harmonic transition-state theory on RPBE//rev-vdW-DF2 gives the transfer of N(CH3)2 from adsorbed Al(N(CH3)2)F to the Al-terminated Ni2Al3(10-11) surface leaving adsorbed AlF a log10 of the forward rate constant in s⁻¹ (200 °C) of 5.2, a log10 of the forward rate constant in s⁻¹ (300 °C) of 6.6, a log10 of the forward rate constant in s⁻¹ (400 °C) of 7.6 and a log10 of the backward rate constant in s⁻¹ (300 °C, per site at unit coverages) of 2.6.

harmonic transition-state theory on optB88-vdW//rev-vdW-DF2 predicts that the H-transfer step from adsorbed CH3C(CH)NH2 to the Pt(111) surface, CH3C(CH)NH2* → CH3C(C)NH2* + H* (remark: the same calculation in rev-vdW-DF2 missed its lab check on barriers) has a log10 of the forward rate constant in s⁻¹ (200 °C) of 10.0, a log10 of the forward rate constant in s⁻¹ (300 °C) of 10.8, a log10 of the forward rate constant in s⁻¹ (400 °C) of 11.4 and a log10 of the backward rate constant in s⁻¹ (300 °C, per site at unit coverages) of 5.0.

harmonic transition-state theory on rev-vdW-DF2 gives the H-elimination step Mo((CH3)3CN)2(N(CH3)2)2* → Mo((CH3)3CN)2(CH3NCH2)(N(CH3)2)* + H* on an Mo(110) surface carrying 14.3 Al atoms nm⁻² (simulation cell of 1.75 nm² in the surface plane) (remark: this method missed its lab check on clean surfaces' barriers; may be too fast, as any rise to the separated fragments isn't counted) a log10 of the forward rate constant in s⁻¹ (200 °C) of 2.7, a log10 of the forward rate constant in s⁻¹ (300 °C) of 4.5, a log10 of the forward rate constant in s⁻¹ (400 °C) of 5.8 and a log10 of the reaction probability per collision from the gas (300 °C) of -1.8.

harmonic transition-state theory on r²SCAN+rVV10//rev-vdW-DF2 gives the reaction Ru(Me-amd)2(CO)2* + O* → Ru(Me-amd)(CO)2* + CH3NC(CH3)(O)NCH3* on Ru(0001) precovered with 7.5 O per nm² (1.59 nm² cell, Me-amd: N,N'-dimethylacetamidinate) (remark: the same calculation in rev-vdW-DF2 missed its lab check on clean surfaces' barriers; the barrier may be far too high, as the path may not begin at the reactant's lowest pose; the barrier may be too low, as DFT didn't follow the whole path; a lower path may have been missed; only an estimate, as no saddle converged; may be too fast, as any rise to the separated fragments isn't counted) a log10 of the forward rate constant in s⁻¹ (200 °C, per site at unit coverages) of -29.8, a log10 of the forward rate constant in s⁻¹ (300 °C, per site at unit coverages) of -21.6 and a log10 of the forward rate constant in s⁻¹ (400 °C, per site at unit coverages) of -15.8.

harmonic transition-state theory on r²SCAN+rVV10//rev-vdW-DF2 predicts that the reaction Ru(Me-amd)2* → Ru(CH3NC(CH3)NCH2)(Me-amd)* + H* on Al/Ru-terminated RuAl(110) (Me-amd: N,N'-dimethylacetamidinate) (remark: the same calculation in rev-vdW-DF2 missed its lab check on barriers; the slab's lower magnetic state isn't used) has a log10 of the forward rate constant in s⁻¹ (200 °C) of 8.3, a log10 of the forward rate constant in s⁻¹ (300 °C) of 9.1, a log10 of the forward rate constant in s⁻¹ (400 °C) of 9.6 and a log10 of the backward rate constant in s⁻¹ (300 °C, per site at unit coverages) of 4.5.

harmonic transition-state theory on RPBE//rev-vdW-DF2 predicts that hydrogenation of the surface acac ligand to Hacac* by HCOOH*, leaving HCOO*, on Rh(100) (Hacac: acetylacetone (enol), acac: acetylacetonate) (remark: a lower minimum lies just before the saddle) has a log10 of the forward rate constant in s⁻¹ (200 °C, per site at unit coverages) of 12.5, a log10 of the forward rate constant in s⁻¹ (300 °C, per site at unit coverages) of 12.4 and a log10 of the forward rate constant in s⁻¹ (400 °C, per site at unit coverages) of 12.3.

harmonic transition-state theory on r²SCAN+rVV10//rev-vdW-DF2 gives the decomposition of WOCl4* to WCl4* + O* over silicon-terminated tetragonal WSi2(112) with preadsorbed tungsten (18.5 atoms/nm²) (simulation cell of 1.24 nm² in the surface plane) (remark: the same calculation in rev-vdW-DF2 missed its lab check on clean surfaces' barriers; an adsorbed state may be short-lived; it may split as it lands; the barrier may be far too high, as the path may not begin at the reactant's lowest pose; the saddle has no imaginary mode on a rigid slab; the layer is metastable; may be too fast, as any rise to the separated fragments isn't counted; further bonds break past the saddle) a log10 of the forward rate constant in s⁻¹ (200 °C) of 4.7, a log10 of the forward rate constant in s⁻¹ (300 °C) of 6.1 and a log10 of the forward rate constant in s⁻¹ (400 °C) of 7.1.

harmonic transition-state theory on r²SCAN+rVV10//rev-vdW-DF2 predicts that the reaction Zr(CH3C(CH2)CH3)Cp2Cl* → ZrCp2Cl* + CH3C(CH2)CH3* on Al-terminated D023-ZrAl3(110) (remark: the same calculation in rev-vdW-DF2 missed its lab check on barriers; no saddle was found on the path) has a log10 of the forward rate constant in s⁻¹ (200 °C) of 11.5, a log10 of the forward rate constant in s⁻¹ (300 °C) of 12.0, a log10 of the forward rate constant in s⁻¹ (400 °C) of 12.3 and a log10 of the backward rate constant in s⁻¹ (300 °C, per site at unit coverages) of 5.8.